First-principles data

CaCuSb (P6_3/mmc), interstitial H (H_{i}) | DFT (r2SCAN) | binding energy Eb of one inserted H atom -0.27 eV | relaxation volume of one H interstitial 8.3 Å3 | M_tot(host cell + one H atom) − M_tot(host cell) 0.00 μ_B
Bi2Ge3O9 (P6_3/m), interstitial H (H_{i}) | DFT (r2SCAN) | binding energy Eb of one inserted H atom -1.69 eV | relaxation volume of one H interstitial 9.4 Å3 | M_tot(host cell + one H atom) − M_tot(host cell) 1 μ_B
W2Ru5SiB2 (P4/mbm), interstitial H (H_{i}) | DFT (r2SCAN) | binding energy Eb of one inserted H atom -0.66 eV | relaxation volume of one H interstitial 2.9 Å3 | M_tot(host cell + one H atom) − M_tot(host cell) 0.00 μ_B
Lu16Pt7Ge8 (Pm), interstitial H (H_{i}) | DFT (r2SCAN) | binding energy Eb of one inserted H atom 1.02 eV | relaxation volume of one H interstitial 0.3 Å3 | M_tot(host cell + one H atom) − M_tot(host cell) -0.85 μ_B
alpha-NbPt3, interstitial H (H_{i}) | DFT (r2SCAN) | binding energy Eb of one inserted H atom -0.62 eV | relaxation volume of one H interstitial 3.0 Å3 | M_tot(host cell + one H atom) − M_tot(host cell) 0.00 μ_B
VCrB8 (Pmmm), interstitial H | DFT (r2SCAN) (remark: in a cell of 20 atoms) | binding energy Eb of one inserted H atom -1.24 eV | relaxation volume of one H interstitial 3.5 Å3
Co2Pd (I4/mmm), interstitial H (H_{i}) | DFT (r2SCAN) | binding energy Eb of one inserted H atom -0.24 eV | relaxation volume of one H interstitial 2.3 Å3 | M_tot(host cell + one H atom) − M_tot(host cell) -0.35 μ_B | decrease in total magnetic moment on adding one H atom 0.35 μ_B
Ba8Pd11 (R-3m), interstitial H | DFT (r2SCAN) (remark: in a cell of 19 atoms) | binding energy Eb of one inserted H atom 0.69 eV | relaxation volume of one H interstitial 2.8 Å3
La12ZrPd12Sn11 (Amm2), interstitial H (H_{i}) | DFT (r2SCAN) | binding energy Eb of one inserted H atom 0.92 eV | relaxation volume of one H interstitial 2.1 Å3 | M_tot(host cell + one H atom) − M_tot(host cell) -0.97 μ_B
CoRuP2 (P21), interstitial H | DFT (r2SCAN) | binding energy Eb of one inserted H atom -1.08 eV | relaxation volume of one H interstitial 2.8 Å3 | M_tot(host cell + one H atom) − M_tot(host cell) 0.00 μ_B
Ca6Sc4Mg19 (F-43m), interstitial H (H_{i}) | DFT (r2SCAN) | binding energy Eb of one inserted H atom 0.98 eV | relaxation volume of one H interstitial 0.8 Å3 | M_tot(host cell + one H atom) − M_tot(host cell) 1.89 μ_B
Sc4Ti9C11 (R-3m), interstitial H (H_{i}) | DFT (r2SCAN) | binding energy Eb of one inserted H atom 1.21 eV | relaxation volume of one H interstitial -3.0 Å3 | M_tot(host cell + one H atom) − M_tot(host cell) 1.2 μ_B